{"formula": "Ti2Ni3Cu2", "sg": "C2/m", "xc": "r2SCAN", "first-neighbor distance r(Ti–Ni) [Å]": 2.46, "first-neighbor distance r(Ni–Cu) [Å]": 2.55}